Computed values

We ran LDA on the (100) alpha-Pt3Nb surface (thickness t = 4.6 Å) (remark: doubtful: it includes the strain energy of another functional's geometry) and found that its surface formation energy is 2.27 J/m2.
We ran LDA on tellurium-site chlorine (site 2 of 2) in La4AsTe3 [Cmmm, #65] (sublattice concentration 1/12) (remark: doubtful: it includes the strain energy of another functional's geometry) and found that its substitution energy E_sub is -0.29 eV.